Simulation summary

Calculations on wurtzite AlN containing 83.3 at.% gallium relative to total cations (stress-free, one quasi-random Ga40Al8N48 cell) with r2SCAN+rVV10 yield a low-frequency dielectric constant for E ⊥ c, clamped cell of 9.21 and a clamped static relative permittivity along the c axis of 10.23. Calculations on the point defect Cu_Al in cubic aluminum phosphide (charge -2, no free-carrier scattering, 1e20 defects/cm³) with PBEsol (partly with r2SCAN force constants) + T-matrix and Boltzmann transport (remark: the same calculation in r2SCAN missed its lab check on dopants that give free carriers) yield an average phonon-defect relaxation rate 1/τ at 1 THz, mass mismatch only of 0.086 ns⁻¹, an average phonon-defect relaxation rate 1/τ at 1.5 THz, mass mismatch only of 0.57 ns⁻¹, an average phonon-defect relaxation rate 1/τ at 2 THz, mass mismatch only of 2.9 ns⁻¹, an average phonon-defect relaxation rate 1/τ at 3 THz, mass mismatch only of 56 ns⁻¹, an average phonon-defect relaxation rate 1/τ at 4 THz, mass mismatch only of 40 ns⁻¹ and an average phonon-defect relaxation rate 1/τ at 6 THz, mass mismatch only of 24 ns⁻¹. Calculations on solid Co(C6H10O)(C5H5) (C6H10O has SMILES C=CCOCC=C) (molecular crystal, space group P21/c, 4 formula units per primitive cell) with r2SCAN+rVV10//rev-vdW-DF2 (remark: the same calculation in rev-vdW-DF2 missed its lab check on differences between like compounds) yield a static sublimation energy without vibrational contributions of 107.1 kJ/mol and an enthalpy of sublimation at 298 K, estimated as the static sublimation energy minus 2RT of 102.1 kJ/mol. Calculations on the point defect Sc_Ga in indium gallium zinc oxide (ZnInGaO4) (R3m) (ordered model, neutral, 1e20 defects/cm³) with PBEsol (partly with r2SCAN force constants) + T-matrix and Boltzmann transport (remark: the same calculation in r2SCAN missed its lab check; the real, disordered material conducts heat much less well) yield a κ_lat perpendicular to c at 300 K of 24.9 W m-1 K-1 and a c-axis lattice thermal conductivity κL at 300 K of 18.3 W m-1 K-1. With r2SCAN meta-GGA, we obtain for calcium- and hafnium-codoped wurtzite Al0.75Sc0.25N, with 8.33% and 8.33% of cation sites occupied, respectively (stress-free, one quasi-random Al28Sc12Hf4Ca4N48 cell, single domain) (remark: not checked against measurements) an elastic constant C11 of 275 GPa, an elastic constant C12 of 143 GPa, an elastic constant C13 of 127 GPa, an elastic constant C33 of 193 GPa and an elastic constant C44 of 94 GPa. With transition-state theory on r2SCAN+rVV10, we obtain for the reaction Si-O + HF → Si-F + H-O of one molecule with one Si-O bond in amorphous Si4O5N2 (at one 1.65 Å bond picked for a low product, with the attacked Si bonded to 2 O and 2 N, and the leaving O to 2 Si at an angle of 91° to the bond) (remark: not checked against measurements; a learned potential made the glass; may be several orders of magnitude too high; the attacked bond doesn't fully break; no tunnelling or back reaction) a log10(k/s⁻¹) at 25 °C, with the molecule already next to the bond of 5.5 and a reaction rate per bond at 25 °C in equilibrium with a gas reservoir at 1 bar (log10 of the value in s⁻¹) of 0.1. Calculations on substitutional H on the Se site in freestanding 1T-PtSe2 monolayer with r2SCAN+rVV10 (remark: depends on the cell's size; a lower bound, as the guest's own compounds aren't counted; not checked against measurements) yield a ΔEf, neutral charge state, Pt-rich, H supplied by H2 gas of 1.41 eV and a ΔEf, neutral charge state, Se-rich, H supplied by H2 gas of 1.94 eV. Calculations on the reaction Ir(CO)* → Ir* + CO* on Al/Ir-terminated IrAl(110) with RPBE//rev-vdW-DF2 yield a forward activation barrier from the adsorbed reactant of 0.85 eV. With RPBE//rev-vdW-DF2, we obtain for the reaction Ru(acac)2(CO)2* → Ru(CH3C(O)CHC(CH2)O)(acac)(CO)2* + H* on Ru(0001) precovered with 7.5 H per nm² (1.59 nm² cell, acac: acetylacetonate) (remark: the reactant is unbound in this method, so this means little) a forward activation barrier from the adsorbed reactant of 0.27 eV. Calculations on the V_C-V_C associate in 3C-silicon carbide (F-43m) (3C polytype, charge +1, spin 1/2, about Cs symmetry, nucleus: Si with 4 C at 1.88 to 1.90 Å, 3.06 Å from the atom with the most spin, mean of 2 alike) with r2SCAN on HSE06 geometries yield a Voronoi spin population of the atom of 0.007 electrons. With PBEsol + transition-state theory with r2SCAN vibrations, we obtain for the Al-W compound Al5W (P6_322) (stoichiometric crystal) (remark: the same calculation in r2SCAN missed its lab check on diffusion in compounds; a lower path may exist) an Ea of W net-transport diffusivity (not tracer) at 300 °C, ∥ c of 4.96 eV, a log₁₀(Dc / cm² s⁻¹) for net W transport at 100 °C (non-tracer) of -66.5, a log₁₀(Dc / cm² s⁻¹) for net W transport at 300 °C (non-tracer) of -43.1 and a log₁₀(Dc / cm² s⁻¹) for net W transport at 400 °C (non-tracer) of -36.6. With LC-ωPBE-D3(BJ)/SMD//B3LYP-D4, we obtain for aqueous acid attack by H3O⁺ on cluster-modeled InSb (InCl2(H2O)-SbH2) with hydrolytic In-Sb bond rupture (3 further explicit waters, etchant at 1 mol/L, hydrolysis) (remark: this method missed its lab check; the metal has fewer neighbors than in many solids, so may react far more easily than its film; the metal may hold too few waters; ωB97M-V's barriers on metals are below measured ones) a free energy of activation ΔG_act (25 °C, max. rise from reactants or any prior minimum) of 90.2 kJ/mol and a log10 of the reaction rate per bond in 1/s from the Eyring equation at 25 °C with 1 M etchant of -3.0. With HSE06 hybrid DFT, we obtain for oxygen-vacancy–hydrogen complex near the interface of an amorphous SiO2 film on amorphous InGaZnO4 (0.8 Å into the amorphous InGaZnO4 from interface 1) (remark: one site in one model; the passivant doesn't stay bonded at the defect) a M_tot (spin) for charge state +3 of 0.00 μB, a minimum bond length at the H atom (H–O bond), charge state +3 of 0.972 Å and an atomic charge of H in the intrinsic atomic orbital basis, charge state +3 of 0.41 e. With PBEsol with a finer k-mesh on r2SCAN+rVV10 geometries, we obtain for a wurtzite-type Al0.67Sc0.33N(0001) capacitor with Ti-terminated TiN(111) electrodes at zero bias (8 cation planes thick, ordered alloy with zigzag chains of the rarer cation, rock-salt TiN strained to fit the film, abrupt single-domain model, with 1/3 N removed for each outermost cation at its top interface, polarized away from the top interface) (remark: not checked against measurements; the electrode is strained by up to 5.6%; includes any change in the interface's reconstruction) an energy change from the stoichiometric interface (relative to N2 at 0 K, uncorrected) of 3.06 eV per N removed. With scalar-relativistic r2SCAN, we obtain for a pair of neutral Y and Hg atoms in vacuum (lowest electronic state found, spin-unrestricted) a number of unpaired electrons (nα − nβ) at r = 1.4 Å of 3, a number of unpaired electrons (nα − nβ) at r = 1.5 Å of 3, a number of unpaired electrons (nα − nβ) at r = 1.6 Å of 3, a number of unpaired electrons (nα − nβ) at r = 1.8 Å of 3, a number of unpaired electrons (nα − nβ) at r = 2 Å of 3 and a number of unpaired electrons (nα − nβ) at r = 2.2 Å of 3. With r2SCAN+rVV10, we obtain for the reaction Mo(cht)(CO)3 → Mo(cht)(CO)2* + CO (Mo(cht)(CO)3 = tricarbonyl(cycloheptatriene)molybdenum) on a-TiO2 with a surface OH coverage of 4.1 per nm² (1.46 nm² cell) (remark: one patch of a glass that a learned potential made) a Mo–O bond length of the newly formed bond in the product of 2.23 Å. Calculations on a C atom (in C2H5Zn; bonded to 2 H, C and Zn) of reacted ZnEt2 (split into C2H5Zn (on Cu) and C2H5 (on Cu)) on clean Cu(111) (coverage 0.67 per nm²) with r2SCAN ΔSCF on r2SCAN+rVV10 geometries (remark: not checked against measurements; other products may be lower) yield a core-level C 1s binding-energy shift (relative to C bonded to 2 H, C and Zn in gaseous ZnEt2, after adding the adsorbate-free surface's work function) of -1.44 eV, an initial-state part of the C 1s shift (relative to C bonded to 2 H, C and Zn in gaseous ZnEt2, after adding the adsorbate-free surface's work function) of 0.72 eV and a final-state (screening) part of the C 1s shift (relative to C bonded to 2 H, C and Zn in gaseous ZnEt2, after adding the adsorbate-free surface's work function) of -2.16 eV. With scalar-relativistic ωB97M-V, we obtain for a pair of neutral Ti atoms in vacuum (lowest electronic state found, relative to the separate atoms) (remark: not checked against measurements) a pair potential V(r) at r = 0.5 Å of 942.6 eV, a pair potential V(r) at r = 0.6 Å of 536.9 eV, a pair potential V(r) at r = 0.7 Å of 292.7 eV, a pair potential V(r) at r = 0.8 Å of 168.7 eV, a pair potential V(r) at r = 0.9 Å of 105.9 eV and a pair potential V(r) at r = 1 Å of 64.76 eV. With DFT-LDA, we obtain for 4 ML MoSe2 with layer sequence (AbA)(BcB)(AbA)(BaB) (sites lettered from the bottom, anions in capitals) (remark: not checked against measurements) a VBM relative to the vacuum level above of -5.160 eV and an energy of the conduction band bottom with the top-side vacuum level set to zero of -4.319 eV. With ωB97M-V/SMD//B3LYP-D4 with no outer waters, we obtain for the [Sb(NO3)(OH)2(H2O)2] species in an aqueous medium (distorted square pyramidal, singlet, ligand bound by 1 O; ligand, in any protonation state: nitrate) a Wiberg bond index between Sb and the ligand O atom of 0.28, a smallest WBI between Sb and coordinated OH⁻ of 0.71, a highest Wiberg bond index (WBI) between Sb and a hydroxide ligand of 0.74, a lowest Sb–O(H2O) WBI of 0.09 and a WBI_max(Sb–OH₂) of 0.27. Calculations on the removal of one surface atom as Mo(g) on bare Mo(110) following hydrogen adsorption, 7.2 × 10¹⁴ cm⁻² H added (0.84 nm² cell) with rev-vdW-DF2//r2SCAN+rVV10 (remark: not checked against measurements; an upper bound) yield a removal energy at the easiest site found, with any ligands taken from the surface of 8.32 eV. With r2SCAN-D4//ωB97X-D3(BJ), we obtain for formation of rearranged CH2CH2OH⁺ from HOCH2CH2OH by electron impact in the gas phase (other products: OH + 2e⁻) (parent molecule: ethylene glycol) a thermodynamic threshold (T = 0 K) of 10.23 eV. With ωB97X-D3(BJ), we obtain for gaseous CoCl2(C2H4)⁻ (triplet, anion of: dichloro(ethylene)cobalt) a Hirshfeld atomic charge of Co of 0.09 e, a Hirshfeld partial charge on each chlorine atom of -0.46 e, a Hirshfeld charge on the C2H4 ligand of -0.17 e, an integrated spin density on the Co atom (Hirshfeld partitioning) of 2.00, a spin population (Hirshfeld) of each chlorine atom of 0.05 and a Hirshfeld spin population on the ethylene ligand of -0.11. Calculations on the aqueous conversion of [ScCl(H2O)7]²⁺ (square antiprismatic, singlet) to [ScCl(H2O)5]²⁺ (octahedral, singlet) (balanced by liquid water) with PBE0-D3(BJ)/SMD//B3LYP-D4 with no outer waters (remark: not checked against measurements) yield a ΔG⦵ at 25 °C of -29.2 kJ/mol. With r2SCAN+rVV10, we obtain for atomic N adsorbed on bare RuO2(110) (coverage 0.85 per nm²) (remark: the slab's magnetism is unchecked; the slab's magnetism is probably much exaggerated; at best metastable, as a reacted form is lower in r2SCAN+rVV10) a substrate deformation energy E_def,sub of 1.28 eV, a ΔE_int of the deformed adsorbate and slab of -4.97 eV, an Ec^nl contribution to E_ads of -0.09 eV, a ΔZPE_ads of 0.09 eV and a highest-frequency harmonic mode of the adsorbate of 1050 cm^-1. Calculations on polar o-ZrO2 with 6.25% of the cations replaced by Gd and 1.56% of the O sites left vacant as compensation ((111) film at -1% biaxial strain, one quasi-random Zr30Gd2O63 cell) with r2SCAN+rVV10 yield a cell volume normalised by the number of cation sites of 34.08 Å³, a ⟨δ_polar⟩ of the anions from fluorite sites of 0.262 Å and a (σxx + σyy)/2 with z along the plane normal, tensile positive of -3.1 GPa. With transition-state theory on r2SCAN+rVV10, we obtain for MoCl5 adsorbed on a full inhibitor layer of HCOOH (bound by HCOOH + OH* → CHO2* + H2O; 4.5 per nm²), less one molecule per cell, on a-Al2O3 with a surface OH coverage of 7.2 per nm² (1.11 nm² cell) (remark: not checked against measurements; one patch of a glass that a learned potential made; the slab has a lower form; with estimated vibrations) an Ea(molecular desorption, 400 °C) in the Arrhenius rate law of 1.51 eV, a log10 of the prefactor of molecular desorption in s⁻¹ at 400 °C of 17.5, a base-10 logarithm of the rate constant for desorption of the intact molecule in s⁻¹ at 250 °C of 2.9, a base-10 logarithm of the rate constant for desorption of the intact molecule in s⁻¹ at 400 °C of 6.2 and a base-10 logarithm of the rate constant for desorption of the intact molecule in s⁻¹ at 550 °C of 8.3. Calculations on molybdenum phosphide (MoP) (P-6m2) with PBEsol + non-self-consistent spin-orbit coupling on rescaled r2SCAN geometries (remark: not checked against measurements) yield a bulk ballistic conductance per unit area along [2-1-10] at 300 K of 0.627 ×10¹⁵ S/m². With r2SCAN+rVV10, we obtain for the reaction Nb-O + H2O → Nb-OH + H-O of one molecule with one Nb-O bond in amorphous phase of Nb2O5 (mean over 3 typical bonds) (remark: this method missed its lab check on reaction energies; a learned potential made the glass; the search is unsure in glasses with a metal; at some sites the attacked bond doesn't fully break) a reaction energy relative to the gas-phase molecule and the pristine glass (negative = exothermic) of -0.27 eV. Calculations on an O atom (neighbours Ga at 1.83 Å (which has 4 O), In at 2.08 Å (5 O), In at 2.08 Å (4 O); 2.09 Å from the defect) at an O vacancy holding one H (charge +1; as H on metal; the missing O was bonded to 4 In; nearest metals In at 2.1 Å, In at 2.2 Å, In at 2.3 Å, Ga at 3.3 Å and In at 3.6 Å) in amorphous In-Ga-O with In:Ga = 1:2 with r2SCAN ΔSCF (remark: not checked against measurements; a learned potential made the glass; without the cell's charged background, about 0.2 eV higher per unit of positive charge) yield an O 1s core-level shift (CLS) from the mean O binding energy in the pristine film of -0.09 eV. Calculations on the reaction imidazole → N2C3H3* + H* (by N-H scission) on clean W(110) (1.13 nm² cell) with RPBE//r2SCAN+rVV10 (remark: not checked against measurements) yield an adsorbed-product state energy with respect to the isolated reactants (with annealing of the surface) of -1.40 eV. With HSE06 hybrid DFT, we obtain for a vacancy of Si next to interstitial Li in alpha-quartz SiO2 (P3221) (charge -2, spin 1/2, about C1 symmetry, nucleus: Si with 4 O at 1.61 to 1.62 Å, 4.21 Å from the atom with the most spin) (remark: HSE06, which gave the structure, may spread the hole too far; the isotropic part lacks core polarization) an isotropic hyperfine constant a(²⁹Si) of -3.05 MHz and a ²⁹Si dipolar hyperfine coupling T (A∥ = a_iso + 2T) of -0.49 MHz.